Simulation summary

## copper aluminum germanide Cu6AlGe (Pmm2)
DFT (r2SCAN) results
11 component of the elastic stiffness tensor in Voigt notation: 260 GPa
12 component of the elastic stiffness tensor in Voigt notation: 97.6 GPa
13 component of the elastic stiffness tensor in Voigt notation: 99.4 GPa
22 component of the elastic stiffness tensor in Voigt notation: 218 GPa
23 component of the elastic stiffness tensor in Voigt notation: 117 GPa
33 component of the elastic stiffness tensor in Voigt notation: 225 GPa

## francium ruthenium oxide FrRu2O8 (R-3m)
hybrid DFT (HSE06) results
largest absolute integrated magnetization in any Ru atomic sphere: 0.20 μB